Task: estimate the r2SCAN result for La3Ni2Ga4 [#12].
Answer: electrons per atom (filled shells, La 5d) 2.2, band centre from the Fermi level (filled shells, La 5d) -2.05 eV, electrons per atom (filled shells, La 4f) 0.2, band centre from the Fermi level (filled shells, La 4f) -1.35 eV, electrons per atom (filled shells, Ni 3d) 8.8 and band centre from the Fermi level (filled shells, Ni 3d) -1.84 eV

Task: estimate the r2SCAN+rVV10 result for Sc3Bi2Te [C2/m].
Answer: electrons per atom (filled shells, Te 5s) 1.7, band centre from the Fermi level (filled shells, Te 5s) -12.76 eV, electrons per atom (filled shells, Te 5p) 4.7 and band centre from the Fermi level (filled shells, Te 5p) -4.44 eV

Q: What does r2SCAN give for Na3Al2(PO4)2F3 [Cmc21]?
A: The energy of formation is -2.94 eV/atom.

Task: estimate the r2SCAN result for Ba2AgMoO6 [#12].
Answer: computed band gap 0.08 eV

Task: estimate the r2SCAN result for K2UAs2O9 [#59].
Answer: distance to the next valence band 0.00 eV

Task: estimate the r2SCAN result for W2RhIr2B5 [Imm2].
Answer: electrons per atom (filled shells, W 5d) 4.8, band centre from the Fermi level (filled shells, W 5d) -3.97 eV, electrons per atom (filled shells, Rh 4d) 8.2, band centre from the Fermi level (filled shells, Rh 4d) -3.52 eV, electrons per atom (filled shells, Ir 5d) 7.7 and band centre from the Fermi level (filled shells, Ir 5d) -4.16 eV

Q: What does HSE06 give for HgCr4Se8 [#216]?
A: The computed band gap is 0.00 eV.

Task: estimate the r2SCAN result for AgZn4Ga5 [#12].
Answer: nearest neighbours (Zn–Zn) 2.64 Å, nearest neighbours (Ga–Ga) 2.66 Å, nearest neighbours (Zn–Ga) 2.66 Å and nearest neighbours (Ag–Zn) 2.67 Å

Q: What does r2SCAN give for TiTa2B2 [#127]?
A: The colour CIELAB (L*) is 77, the colour CIELAB (a*) is -1, the colour CIELAB (b*) is 2 and the colour CIELAB (C*) is 3.

Task: estimate the r2SCAN result for MoMnInC [P-3m1].
Answer: electrons per atom (filled shells, Mo 4d) 5.2, band centre from the Fermi level (filled shells, Mo 4d) -3.38 eV, electrons per atom (filled shells, Mn 3d) 5.6, band centre from the Fermi level (filled shells, Mn 3d) -2.87 eV, electrons per atom (filled shells, In 5s) 1.1 and band centre from the Fermi level (filled shells, In 5s) -6.46 eV

Q: What does r2SCAN+rVV10 give for GaBi [#12]?
A: The absorption of a small sphere in water (400 to 700 nm) is 7.5 μm²/μm³ and the absorption of a small sphere in water (700 to 1350 nm) is 1.6 μm²/μm³.

Q: What does r2SCAN give for Hf2Pd9Bi [#123]?
A: The colour CIELAB (L*) is 81, the colour CIELAB (a*) is -2, the colour CIELAB (b*) is -2 and the colour CIELAB (C*) is 3.

Task: estimate the r2SCAN result for Nb2Ni3Pt4 [C2/m].
Answer: plasma frequency 3.33 eV, rms Fermi velocity 3.19 ×10⁵ m/s, resistivity times mean free path 14.9 ×10⁻¹⁶ Ω m², lowest plasma frequency 2.63 eV, highest plasma frequency 3.65 eV and resistivity times mean free path along best axis 12.4 ×10⁻¹⁶ Ω m²

Q: What does r2SCAN give for ZrNb2Sn [Cmcm]?
A: The permittivity at 633 nm (ε1) is 0.10 and the permittivity at 633 nm (ε2) is 23.

Task: estimate the r2SCAN+rVV10 result for the Mössbauer signal from 237Np nuclei in Sr2CeNpAs4 [#10].
Answer: isomer shift against NpAl2 (Np) 1 mm/s

Task: estimate the r2SCAN+rVV10 shifted to the HSE06 gap result for C14H10Cl4 [#4].
Answer: onset of direct absorption at 1 per μm 4.76 eV, computed onset above band gap 0.03 eV, onset of direct absorption at 10 per μm 4.89 eV, direct absorption at 589 nm 0.00 per μm and efficiency of an ideal solar cell 0.5 μm thick by direct absorption 0.0 %